Calculated properties

[r2SCAN+D3(BJ)] trigonal ordered In0.5Ga0.5Se0.5Te0.5 (P3m1), (0001) in-plane biaxial strain of -1.5%, no out-of-plane cell relaxation (remark: without LO-TO splitting): ω_max(Γ) = 263 cm^-1
[r²SCAN] tetragonal Pt2NiIn (P4/mmm) (remark: without LO-TO splitting): ω_max(Γ) = 201 cm^-1
[HSE06+D3(BJ)] monoclinic BiRhI6 (C2), under uniaxial strain of -2.25% in the [100] direction (remark: without LO-TO splitting): ω_max(Γ) = 216 cm^-1
[GGA-PBEsol] rhombohedral Pb4CdSTe4 (R3m), shear strain of +3.6% between the [11-20] and [1-100] directions (remark: without LO-TO splitting): ω_max(Γ) = 190 cm^-1
[HSE] MgYScCo2 (I-4m2) (remark: without LO-TO splitting): ω_max(Γ) = 340 cm^-1
[GGA-PBEsol] tetragonal perovskite monostrontium ruthenate (I4/mcm), uniaxial ε_[001] = +2%, ε_⊥ = 0 (remark: without LO-TO splitting): ω_max(Γ) = 649 cm^-1
[r²SCAN] trigonal Ga3PSb2 (P3m1) (remark: without LO-TO splitting): ω_max(Γ) = 355 cm^-1
[HSE] tetragonal Ti3Ir2Pt (P4/mmm), +2.4% (001) biaxial strain (remark: without LO-TO splitting): ω_max(Γ) = 316 cm^-1
[r²SCAN] monoclinic Sr2ZnO2Br2 (C2/m), +1% (100) biaxial strain (remark: without LO-TO splitting): ω_max(Γ) = 699 cm^-1
[PET-OMAD-S (machine-learned potential)] trigonal Mg2Y2LuIn (P-3m1), +1.5% (0001) biaxial strain (remark: without LO-TO splitting): ω_max(Γ) = 233 cm^-1
[HSE06+D3] monoclinic TeSe2 (C2), under uniaxial strain of -1.6% in the [010] direction (remark: without LO-TO splitting): ω_max(Γ) = 237 cm^-1
[GGA-PBEsol] tetragonal BaAu2ZnGa (I-4m2) (remark: without LO-TO splitting): ω_max(Γ) = 162 cm^-1
[GGA-PBEsol] triclinic Na4H4TeS3 (P1) (remark: without LO-TO splitting): ω_max(Γ) = 3894 cm^-1
[GGA-PBEsol] ScTi2RuN (I4/mcm) (remark: without LO-TO splitting): ω_max(Γ) = 590 cm^-1
[HSE] L12 HfPt3 (Pm-3m) (remark: without LO-TO splitting): ω_max(Γ) = 168 cm^-1
[PET-OMat-S (machine-learned potential)] tetragonal TaNbIn (I4mm) (remark: without LO-TO splitting): ω_max(Γ) = 196 cm^-1
[optB88-vdW] VNb2 (I4/mmm) (remark: without LO-TO splitting): ω_max(Γ) = 202 cm^-1
[MACE-MPA-0 (machine-learned potential)] cubic Ba2ErPO6 (Fm-3m) (remark: without LO-TO splitting): ω_max(Γ) = 623 cm^-1
[PET-OMAD-S (machine-learned potential)] Ti2GaGe3 (Amm2), +0.8% biaxial strain in the (001) plane (remark: without LO-TO splitting): ω_max(Γ) = 278 cm^-1
[r²SCAN] LaFe2C2 (I4/mmm), +1.5% biaxial strain in the (001) plane (remark: without LO-TO splitting): ω_max(Γ) = 593 cm^-1
[GGA-PBEsol] Cd3ZnSe4 (R3m), at 3 GPa (remark: without LO-TO splitting): ω_max(Γ) = 235 cm^-1
[MACE-MPA-0 (machine-learned potential)] triclinic SnHfSiGeO7 (P1) (remark: without LO-TO splitting): ω_max(Γ) = 897 cm^-1
[r²SCAN] Zr2VAl3 (R-3m), +2.4% uniaxial strain along [0001] (remark: without LO-TO splitting): ω_max(Γ) = 464 cm^-1
[HSE] rhombohedral SrCu (R-3m) (remark: without LO-TO splitting): ω_max(Γ) = 161 cm^-1